Calculated properties

compound; symmetry; system; functional; remark; quadrupolar coupling constant of ⁹¹Zr [MHz]
monoclinic ZrO2; -; lanthanum–lanthanum defect pair (La_Zr–La_Zr), charge -1, spin 1/2, about C1 symmetry, nucleus: Zr with 7 O at 2.07 to 2.20 Å, 2.18 Å from the atom with the most spin; PBEsol on HSE06 geometries; "this charge is never the stable one; the sign means little, as η is near 1"; -24.8
HfZrO4; Pc, No. 7; chromium incorporated on the hafnium sublattice (Cr_Hf), polar orthorhombic phase, Hf and Zr in alternate (001) planes, charge -2, spin 2, about C1 symmetry, nucleus: Zr with 7 O at 2.05 to 2.24 Å, 3.39 Å from the atom with the most spin; PBEsol on HSE06 geometries; not checked against measurements; -20.8